{"formula": "hydroxylated α-Al2O3(0001), with 15.3 bridging OH per nm²", "case": "reaction O-H* + Ti(C5Me5)(OMe)3 → O-Ti(C5Me5)(OMe)2* + MeOH (first ligand exchange), 1.37 nm² cell", "xc": "r2SCAN+rVV10", "remark": "not checked against measurements; other bonds change too", "reaction energy from separated reactants to separated products [eV]": 0.00, "net energy change for adsorption plus surface reaction, starting from separated reactants and excluding product desorption [eV]": -0.78, "energy change on desorption of the product molecule (adsorbed → gas) [eV]": 0.79}